First-principles data

- HfZr2SiO8 in Pmmm: rSCAN (remark: doubtful: it includes the strain energy of another functional's geometry) enthalpy of formation -3.4 eV/atom
- BP in P-6m2, started as WC type: LDA enthalpy of formation 0.8 eV/atom [observed: BP (phase not stated): formation enthalpy = -0.598 eV/atom (298 K, crystalline, fluorine bomb calorimetry)]
- AlGaIn₂OS₅ in Cm: r²SCAN enthalpy of formation -1.0 eV/atom
- PtS₄Sn in P3̄m1: PET-OMAD-S+D3(BJ) (machine-learned potential) (remark: doubtful: it relaxed to a cell whose proportions differ from the given one's by over 8%) enthalpy of formation -0.6 eV/atom